{"formula": "otherwise clean GaAs(110)", "case": "reaction C(CH3)3* → H* + CH2C(CH3)2(g) (β-hydride elimination; the group's β H atom goes to the Ga atom that bore the alkyl) at two bonded surface atoms (Ga-C(CH3)3 and bare As), 1.35 nm² cell", "xc": "RPBE//r2SCAN+rVV10", "remark": "not checked against measurements; a higher saddle may lie on the way; a lower path may exist; the saddle covers only a later part of the step; the saddle covers only part of the step; the surface rearranged as it relaxed", "ΔE‡_rev (adsorbed products) [eV]": 0.24}
{"formula": "α-cristobalite SiO2(101) at a single-silanol coverage of 4.9 groups/nm²", "case": "etch step (*NH)SiF3 + HCl(g) → *NH2 + SiClF3(g) (HCl breaking the last Si-N back bond), 1.63 nm² cell", "xc": "r2SCAN+rVV10", "remark": "this method missed its lab check on barriers; a higher saddle may lie on the way; the reference surface relaxed to a lower form; the saddle covers only a later part of the step; the saddle covers only part of the step", "ΔE‡_rev (adsorbed products → TS) [eV]": 0.08}
{"formula": "hydrogen-terminated germanium (111) with one Ge-H bond per top-layer atom", "case": "etch step (*Ge)GeF3 + HF(g) → *GeH + GeF4(g) (HF breaking the last Ge-Ge back bond; once the site has reacted with 2 HF), 1.25 nm² cell", "xc": "HSE06-D3(BJ)//r2SCAN+rVV10 with a ωB97M-V cluster correction", "remark": "r2SCAN+rVV10 missed its lab check on barriers; a barrierless path may exist; may include the relief of strain in an etched pit; other bonds change too", "ΔE‡_rev (adsorbed products → TS) [eV]": 1.03}
{"formula": "T4-type C adatom (directly above a second-layer C) with a dangling bond backed by three Si, near SiO2 on the polar faces of 4H-SiC", "case": "0.5 Å into the amorphous SiO2 from interface 1, the Si face, (0001), of 4H-SiC against SiO2, total charge 0, reaction: C• + HF → C-F + H", "xc": "LC-ωPBE", "remark": "one path at one site in one model; a route with other bond changes is lower; the released atom ends up bonded, not free; an end point may not be fully relaxed; the climb out of an intermediate well exceeds this barrier; more than one step, with one saddle converged; not checked against measurements", "activation energy of the reverse reaction [eV]": 2.38}
{"formula": "β-Si3N4(0001) functionalized with 6.0 NH2 and 6.0 NH per square nanometer", "case": "reaction Ta-N-H* + TiCl4 → Ta-N-TiCl3* + HCl (next cycle's ligand exchange; following N-H* + TaCl5 → N-TaCl4* + HCl and then N-TaCl4* + NH3 → N-TaCl3(NH2)* + HCl and then N-TaCl3(NH2)* + NH3 → N-TaCl2(NH2)2* + HCl and then N-TaCl2(NH2)2* + NH3 → N-TaCl(NH2)3* + HCl and then N-TaCl(NH2)3* + NH3 → N-Ta(NH2)4* + HCl; the grafted Ta is bonded to one NH of the surface), 1.50 nm² cell", "xc": "HSE06-D3(BJ)//r2SCAN+rVV10 with a ωB97M-V cluster correction", "remark": "r2SCAN+rVV10 missed its lab check on barriers; a higher saddle may lie on the way; the saddle covers only a later part of the step; the saddle covers only part of the step", "ΔE‡_rev (adsorbed products → TS) [eV]": 0.14}
{"formula": "near-interface Si dangling bond with three Si back-bonds at HfO2/Si(001)", "case": "0.7 Å into the Si from interface 2, the lower (001) face of Si against HfO2, total charge -1, reaction: Si-H + H in a bond of the channel → bare Si + H2", "xc": "r2SCAN", "remark": "one path at one site in one model; only one step of a longer route, starting from an intermediate; the products have a lower arrangement; the same calculation in HSE06 missed its lab check", "activation energy of the reverse reaction [eV]": 0.77, "reaction energy, ΔE [eV]": 0.16}